Simulation summary

three-coordinated O vacancy next to Sn and Sc dopants in the polar phase of HfO2 (Δμ(O) = −2 eV) by VASP (PBEsol, Makov-Payne) (remark: Fermi level 2 eV below the conduction edge) => formation energy 1.55 eV
AlN grown in a hydrogen ambient (10^−2 bar, 1400 °C, anion share 0.9) with Mg at a doping level of 10^16.7 cm⁻³ and given a post-growth anneal at 800 °C by HSE (33% exact exchange) (remark: hydrogen from H2 or its compound with the anion, whichever gives it the lower chemical potential) => acceptor level 0.908 eV
Lu2Be2SiO7 [P-42_1m] by DFT-r2SCAN => magnetic moment 0.00 μB/atom
Mo2Ga2C [P6_3/mmc] by DFT-r2SCAN => magnetic moment 0.00 μB/atom
Si: the Si(001) surface with 3 O and 2 Si added, structure 21d0ca by our DFT code (PBEsol) => energy from the start -2.82 eV
PdRhTe2 [Pmma] by DFT-r2SCAN => volume 21.0 Å³/atom
La2OsSiAs [C2/m] by DFT-r2SCAN (remark: the magnetic order is undecided) => magnetic moment 0.04 μB/atom
SiGe:Ga (28% Ge, N_Ga = 10^19.5 cm⁻³, T_growth = 700 °C) by our DFT code (r2SCAN) (remark: an upper limit) => log10 of the compensating charge per cm³ 12
La on 2-plane MgS on InP(110) by our DFT code (LDA) => electron barrier 1.22 eV
K2NaTlV2O6F2 [P-3m1] by BEEF-vdW => calculated least direct gap 3.56 eV
SrLaSb [I4/mmm] by DFT-r2SCAN (remark: the magnetic order is undecided) => magnetic moment 0.18 μB/atom
NiPtBe2 [Fm-3m] by DFT-PBE => magnetic moment 0.00 μB/atom